Calculated properties

- Fe2TiO5 in C2/c, at 600 K: r²SCAN+U median free path (heat carriers) 9.8 nm, median speed (heat carriers) 3.7 km/s, median lifetime (heat carriers) 2.4 ps
- YAsO3 in R3m, T = 600 K: r2SCAN meta-GGA median free path (heat carriers) 25 nm, median speed (heat carriers) 2.4 km/s, median lifetime (heat carriers) 7.9 ps
- Er2S3 in Pnma, T = 600 K: r2SCAN meta-GGA median free path (heat carriers) 11 nm, median speed (heat carriers) 2.2 km/s, median lifetime (heat carriers) 5.0 ps
- Sc3ZrO6 in P2_1/m, T = 300 K: r2SCAN meta-GGA median free path (heat carriers) 22 nm, median speed (heat carriers) 3.8 km/s, median lifetime (heat carriers) 5.9 ps
- Mg2SnSiP4 in I-4, at 600 K: r2SCAN meta-GGA median free path (heat carriers) 96 nm, median speed (heat carriers) 3.1 km/s, median lifetime (heat carriers) 28 ps
- La3BiS6 in R-3, T = 300 K: r²SCAN+rVV10 median free path (heat carriers) 64 nm, median speed (heat carriers) 1.8 km/s, median lifetime (heat carriers) 31 ps
- BaCa2P2 in P-3m1, T = 600 K: r²SCAN+rVV10 median free path (heat carriers) 21 nm, median speed (heat carriers) 2.5 km/s, median lifetime (heat carriers) 7.3 ps
- Mg2TaMoO6 in R3, T = 300 K: r²SCAN+U median free path (heat carriers) 75 nm, median speed (heat carriers) 3.5 km/s, median lifetime (heat carriers) 16 ps